DFT results

Formula  Space group  Case  Theory  Remark  Result  measured
VPtS4  P2/m  at 1 GPa  PBE  -  density of states N(E) averaged over approximately E_F ± 0.2 eV 0.419 states/eV per atom; spin polarization ratio near the Fermi energy 74.66 %; maximum local spin moment 1.116 Bohr magnetons  -
TiSi₂TaC₄  P3m1, no. 156  -  PET-OMAD-S (machine-learned potential)  -  elastic modulus C44 50.88 GPa  -
WCrGe2Si2  Amm2  +2% biaxial strain in the (100) plane, other dimensions held  r²SCAN  doubtful  density of states N(E) averaged over approximately E_F ± 0.2 eV 0.103 states/eV per atom  -
Hf₄Pt₇Ge₆  Im3̄m, no. 229  on the lattice of Hf4Co7Ge6  PBE  -  mean nearest-neighbour (NN) spacing 2.513 angstrom; mean first-shell distance ⟨R⟩ for the Pt site 2.467 angstrom  -
Ru2ZrN3  P-3m1  -  PBE  -  ρ_calc 8.345 g cm⁻³; mean nearest-neighbour (NN) spacing 2.098 angstrom; lattice parameter a 3.035 angstrom; average of the 6 shortest interatomic distances from the Ru site 2.241 angstrom  -
MnOBr  -  isolated sheet  r²SCAN  -  net spin moment 1.33 Bohr magnetons per atom  -
H2HfWO6  R-3  -  r²SCAN  -  frequency of the lowest Γ-point optical mode (negative values denote imaginary frequencies) -1528 1/cm  -
cubic perovskite SrTiO₃  -  -  LDA  -  isotropic Poisson ratio (VRH) 0.236; longitudinal sound velocity v_l (polycrystalline) 8.398 km/s; v_t (polycrystal) 4.938 km/s; elastic Debye temperature θ_D 721.2 K  Poisson's ratio 0.232 (bulk), longitudinal speed of sound 8.03 km/s (perovskite structure, polycrystal), transverse speed of sound 4.78 km/s (perovskite structure, polycrystal), Debye temperature 490 K